DFT results

## Si dangling bond (backed by three O) with added F near the interface of SiO2 on Si0.75Ge0.25(110) strained to Si, 4.3 Å into the amorphous SiO2 from interface 2
HSE06 results
remark: one site in one model
net magnetic moment (spin only) in charge state 0: 0.00 μ_B
closest-neighbor bond length of the F atom, to Si, charge state 0: 1.569 angstrom
q$_{IAO}$(F), charge state 0: -0.54 e

## amorphous InGaZnO4 (cooled at 3 K/ps), Ga atom (neighbours O at 1.86, 1.86, 2.10 and 2.12 Å; H at 1.61 Å; nearest metal Zn at 3.09 Å; 1.5 Å from the defect) at an O vacancy holding one H (charge +1; as H on metal; the missing O was bonded to 1 In and 2 Ga; nearest metals Ga at 1.5 Å, Ga at 2.0 Å, In at 2.5 Å, In at 3.2 Å and Ga at 3.6 Å)
r2SCAN ΔSCF results
remark: not checked against measurements; a learned potential made the glass; includes a lasting rearrangement of the glass; without the cell's charged background, about 0.2 eV higher per unit of positive charge
Ga 2p XPS binding energy shift vs. the mean over Ga atoms in the defect-free film: 0.44 eV

## bare W(110), B atom (in BH3; bonded to 3 H, and to 3 W of the surface) of reacted B2H6 (split into BH3 (on W), BH2 (on W) and H (on W)), coverage 0.88 per nm²
PBEsol ΔSCF on r2SCAN+rVV10 geometries results
remark: not checked against measurements; other products may be lower
B 1s core-level shift (CLS) referenced to B with 4 H and one B as neighbors in the free B$_{2}$H$_{6}$ molecule, with the surface's pre-adsorption work function added: -2.92 eV

## amorphous Si3N4 with 4.3 F and 4.3 NH per nm², surface Si atom (bonded to 4 N; 3.0 Å below the surface's top heavy atom; one of 7 alike)
r2SCAN ΔSCF on r2SCAN+rVV10 geometries results
remark: its lab check passed, but had no case like this; one small patch, and a learned potential made the glass; the surface is metastable, as it has a lower form
Si 2p3/2 binding energy (referenced to the vacuum level, calibrated to one measured line): 107.02 eV

## adsorbed Cu monomer at a type-B step (triangular microfacet) on Rh(111)
RPBE results
remark: the same calculation in r2SCAN+rVV10 missed its lab check on metal adatoms
energy change on adsorbing a free atom at the step's foot (negative if bound): -3.099 eV

## ScF$_{3}$(100) at its fivefold site, ligand transfer F* + AlCl(CH3)2 → CH3* + AlFCl(CH3), which hands CH3 to a top Sc atom (originally bonded to 5 F), 1.62 nm² cell
ωB97M-V//r2SCAN+rVV10 results
remark: not checked against measurements
E$_{ads}$ of the reactant prior to reaction (more negative = stronger binding): -2.33 eV
ΔE from separated reactants to adsorbed products, prior to desorption: -1.83 eV
energy of reaction from isolated reactants to desorbed products, with the surface in its most stable structure found: 0.89 eV

## amorphous In-Ga-Zn-O (In:Ga:Zn = 5:1:3), In atom (neighbours O at 2.06, 2.13, 2.15, 2.17 and 2.20 Å; nearest metal In at 3.19 Å; 2.5 Å from the defect) at interstitial H (charge +1; as a hydroxyl; nearest metals In at 2.5 Å, In at 2.7 Å, Zn at 2.8 Å, In at 2.9 Å and In at 3.0 Å)
LAK ΔSCF on r2SCAN geometries results
remark: not checked against measurements; a learned potential made the glass; without the cell's charged background, about 0.2 eV higher per unit of positive charge
In 3d XPS binding energy shift vs. the mean over In atoms in the defect-free film: 0.38 eV

## Nb (Im-3m), free-standing 1.15 nm thick (111) film, 12 atomic layers
PBEsol on rescaled r2SCAN geometries results
remark: functionals differ widely on its moments
electronic density of states at the Fermi energy, N(E$_{F}$): 1.10 states/(eV atom)